Calculations on Ta2NbMn3 [P4/mmm] with r2SCAN meta-GGA yield an energy of formation of -0.08 eV per atom.
With r2SCAN meta-GGA, we obtain for Sc2TiTaN4 [P2/m] an energy of formation of -1.91 eV per atom.
With r²SCAN+rVV10, we obtain for GeH2At2 [C2/m, monoclinic] an energy of formation of -0.08 eV per atom.
Calculations on Gd3Os [Pnma, orthorhombic] with r2SCAN meta-GGA yield an energy of formation of -0.17 eV per atom.
With r²SCAN+rVV10, we obtain for BaYAuTe2S [Cmcm, orthorhombic] an energy of formation of -1.57 eV per atom.
With r2SCAN meta-GGA, we obtain for shandite-type Pd3Pb2S2 an energy of formation of -0.48 eV per atom.
Calculations on WCr2Pt8 [Immm, orthorhombic] with r2SCAN meta-GGA yield an energy of formation of -0.28 eV per atom.
With r2SCAN meta-GGA, we obtain for La2FeIn8 [P4/mmm, tetragonal] an energy of formation of -0.41 eV per atom.